Computed values

* tetragonal V2Ba3O7 in I4/mmm, element: V: PBEsol+U+V mean U by linear response 6.61 eV, mean V to the ligands by linear response 1.47 eV, d share of the valence-band top by PBEsol+U+V 30 %
* triclinic Ti5Fe7O18 in P1, element: Fe: PBEsol+U+V mean U by linear response 7.02 eV, mean V to the ligands by linear response 0.96 eV, d share of the valence-band top by PBEsol+U+V 28 %
* rhombohedral WMn3O6 in R-3, element: Mn: PBEsol+U+V mean U by linear response 6.55 eV, mean V to the ligands by linear response 0.84 eV, d share of the valence-band top by PBEsol+U+V 25 %
* tetragonal Re3Ni34O40 in I4/mmm, element: Re: PBEsol+U+V mean U by linear response 3.41 eV, mean V to the ligands by linear response 0.57 eV, d share of the valence-band top by PBEsol+U+V 54 %